Calculated properties

Formula; Space group; Theory; Result
MnCr3Hf2; C2/m; DFT-r2SCAN; "mean Bader effective charge QB of Hf 1.12 e; mean Bader effective charge QB of Cr -0.48 e; mean Bader effective charge QB of Mn -0.80 e"
RbSbClF3; P-1; DFT-r2SCAN; "mean Bader effective charge QB of Rb 0.92 e; mean Bader effective charge QB of Sb 2.11 e; mean Bader effective charge QB of Cl -0.73 e; mean Bader effective charge QB of F -0.76 e"
PbZr(BO3)2; R-3c; DFT-r2SCAN; "mean Bader effective charge QB of Pb 1.52 e; mean Bader effective charge QB of Zr 2.77 e; mean Bader effective charge QB of B 2.42 e; mean Bader effective charge QB of O -1.52 e"
orthorhombic copper germanate; -; r²SCAN+U+rVV10; "mean Bader effective charge QB of Cu 1.27 e; mean Bader effective charge QB of Ge 2.47 e; mean Bader effective charge QB of O -1.25 e"
rutile tin dioxide; P42/mnm; DFT-r2SCAN; "mean Bader effective charge QB of Sn 2.62 e; mean Bader effective charge QB of O -1.31 e"
CuNi5; Cmmm; DFT-r2SCAN; "mean Bader effective charge QB of Ni -0.01 e; mean Bader effective charge QB of Cu 0.03 e"
TaRuTe4; Pmn21; r²SCAN+rVV10; "mean Bader effective charge QB of Ru -0.21 e; mean Bader effective charge QB of Ta 1.38 e; mean Bader effective charge QB of Te -0.29 e"
Sn4SI6; C2/m; r²SCAN+rVV10; "mean Bader effective charge QB of Sn 1.01 e; mean Bader effective charge QB of S -1.01 e; mean Bader effective charge QB of I -0.50 e"
Ti2CuAs3; P-4m2; DFT-r2SCAN; "mean Bader effective charge QB of Ti 1.46 e; mean Bader effective charge QB of Cu -0.07 e; mean Bader effective charge QB of As -0.95 e"
Ni9InSb2; P4/mmm; DFT-r2SCAN; "mean Bader effective charge QB of Ni -0.14 e; mean Bader effective charge QB of In 0.54 e; mean Bader effective charge QB of Sb 0.35 e"
Bi3AlTe6; Cmc21; r²SCAN+rVV10; "mean Bader effective charge QB of Bi 0.85 e; mean Bader effective charge QB of Al 1.97 e; mean Bader effective charge QB of Te -0.75 e"
SnInZn; P-1; DFT-r2SCAN; "mean Bader effective charge QB of Zn -0.14 e; mean Bader effective charge QB of In 0.10 e; mean Bader effective charge QB of Sn 0.03 e"